1. Fe1 Ni3 Si8 in Pm-3m: r²SCAN formation enthalpy -0.36 eV atom⁻¹
2. Cu1 La2 O6 Rh1 in P21/c: r²SCAN K_0 166 GPa
3. Au7 In3 Pd8 in Cmmm, (331) face: RPBE ΔE_H (RPBE) -0.19 eV
4. Cu3 Na2 P2 Rb1 in R-3m: DD-r2SCANH with spin-orbit coupling excess of the smallest direct bandgap over the fundamental bandgap at the DD-r2SCANH level 0.00 eV
5. Co2 Sn13 in P-1: r²SCAN formation enthalpy 0.13 eV atom⁻¹
6. La7Gd9Si8O40 in P1: r²SCAN (remark: the magnetic order is undecided) site magnetic moment (max.) 6.88 μ_B, magnetic polarization J 0.09 T, energetic preference for ferromagnetism over the lowest-lying alternative ordering -3 meV per magnetic atom
7. Dy2Pt2O7 in Imma: r²SCAN K_0 212 GPa
8. Ca1 Hf3 N4 in Pmmm: r2SCAN+rVV10 ρ_calc 10.95 g/cm^3, cohesive energy 7.13 eV atom⁻¹, DOS(E_F) 0.185 per eV per atom
9. C1 La31 Te23 Y1 in P1, (111) face: r2SCAN+rVV10 (remark: perhaps lowered by a distortion) E_surf 0.91 J/m^2
10. Cu1 Gd1 Hg10 S8 Se4 in P1: r2SCANh ρ_calc 7.31 g/cm^3, formation energy ΔE_cp relative to the most competing phases 70 meV per atom
11. KNa2SbO4 in P2/c, ion: O, by: vacancy, directions: 1: PBEsol (on a learned potential's structures, which DFT didn't relax again where its forces were small, with any size correction from that potential's own relaxations) (remark: here with no correction for the supercell's size) V_O hopping barrier E_mig for the easiest percolating pathway 0.64 eV
12. Ba4 Bi1 Ce2 Nb1 O12 in R-3: HSE06 calculated VBM–CBM gap 2.62 eV
13. Co1 Ni9 in P21, (001) face: r²SCAN (remark: on the CoNi3 side of (001), next to Co and Ni) r2SCAN energy of H2O fragments coadsorbed on neighboring sites -1.04 eV
14. F3 Pb1 in P-31c: HSE06+D3 formation enthalpy -2.03 eV atom⁻¹
15. Ni1 S1 Se1 in Pmn21: r2SCAN+rVV10 K_0 90 GPa
16. Ga1 In1 O8 Zn5 in P2/m: r²SCAN ρ_calc 6.01 g/cm^3, formation energy ΔE_cp relative to the most competing phases 7 meV per atom, cohesive energy 4.11 eV atom⁻¹